Computed values

Task: estimate the HSE06 result for RhCo$_3$ [Pm$\bar{3}$m].
Answer: net magnetization 1.77 μB/atom